[r2SCAN-D4//ωB97X-D3(BJ)] gaseous Mo(SiH3)CpCl2 (remark: the singlet is spin-contaminated, so the true gap may be twice this): energy of the singlet relative to the triplet = 8.9 kJ/mol
[ωB97M-V//ωB97X-D3(BJ)] gaseous Ru(CH3C(O)CHC(CH2)O)(acac)2, acac: acetylacetonate (remark: the singlet is spin-contaminated, so the true gap may be twice this): energy of the singlet relative to the triplet = 2.7 kJ/mol
[r2SCAN-D4//ωB97X-D3(BJ)] gaseous MoCpCl3 (remark: the singlet is spin-contaminated, so the true gap may be twice this): energy of the singlet relative to the triplet = 34.2 kJ/mol
[PW6B95-D3(BJ)//ωB97X-D3(BJ)] gaseous Ni(tmeda)(OOH)Cl, tmeda: tetramethylethylenediamine: energy of the singlet relative to the triplet = 31.6 kJ/mol
[PW6B95-D3(BJ)//ωB97X-D3(BJ)] gaseous Ni(Me-amd)Cl, Me-amd: N,N'-dimethylacetamidinate (remark: the singlet is spin-contaminated, so the true gap may be twice this): energy of the singlet relative to the triplet = 32.0 kJ/mol
[PBE0-D3(BJ)//ωB97X-D3(BJ)] gaseous Mo(HCOO)CpCl2 (remark: the singlet is spin-contaminated, so the true gap may be twice this): energy of the singlet relative to the triplet = 27.6 kJ/mol
[PBE0-D3(BJ)//ωB97X-D3(BJ)] gaseous Re(CH3O)Cl4 (remark: the singlet is spin-contaminated, so the true gap may be twice this; strong spin-orbit coupling is left out): energy of the singlet relative to the triplet = 30.0 kJ/mol
[r2SCAN-D4//ωB97X-D3(BJ)] gaseous Ru(OH)F5 (remark: the singlet is spin-contaminated, so the true gap may be twice this; spin-contaminated): energy of the singlet relative to the triplet = 18.8 kJ/mol
[r2SCAN-D4//ωB97X-D3(BJ)] gaseous Mo(SiCl2I)I3 (remark: the singlet is spin-contaminated, so the true gap may be twice this): energy of the singlet relative to the triplet = 41.7 kJ/mol
[r2SCAN-D4//ωB97X-D3(BJ)] gaseous PtBrF5 (remark: the singlet is spin-contaminated, so the true gap may be twice this; strong spin-orbit coupling is left out): energy of the singlet relative to the triplet = 11.6 kJ/mol
[PW6B95-D3(BJ)//ωB97X-D3(BJ)] gaseous Ni(PH2)Cl (remark: the singlet is spin-contaminated, so the true gap may be twice this): energy of the singlet relative to the triplet = 25.4 kJ/mol
[ωB97M-V//ωB97X-D3(BJ)] gaseous Ni((CH3)3CNH)Cp (remark: the singlet is spin-contaminated, so the true gap may be twice this): energy of the singlet relative to the triplet = 39.6 kJ/mol